When an H atom (neighbours In at 1.74 Å (which has 4 O); nearest O at 2.83 and 2.86 Å) at interstitial H (charge -1; as H on metal; nearest metals In at 1.7 Å, In at 3.0 Å, Ga at 3.2 Å, In at 3.3 Å and Zn at 3.6 Å) in low-density a-InGaZnO4 (ρ = 4.75 g/cm³) is calculated with LAK on r2SCAN geometries (remark: such values missed their lab check, which had only other elements; a learned potential made the glass; usually not the lowest form at this charge), the ²H QCC (C_Q) is 0.059 MHz and the electric field gradient asymmetry parameter is 0.08.